Q: What does r²SCAN give for the (100) GdGe2Pt2 surface in P4/nmm (8.5 Å thick film)?
A: The surface energy is 1.1 J/m2.

Task: estimate the MS0 result for the (100) Pb4S3Se surface in P21/m (7.9 Å thick film) (remark: doubtful: it includes the strain energy of another functional's geometry).
Answer: surface energy 0.3 J/m2

Q: What does optB88-vdW give for the (11-20) surface of Sr2AuN in R3m (5.7 Å film) (remark: doubtful: it includes the strain energy of another functional's geometry)?
A: The surface energy is 1.1 J/m2.

Q: What does r²SCAN give for the (110) Co4MnPd surface in P2/m (4.4 Å thick film)?
A: The surface energy is 2.0 J/m2.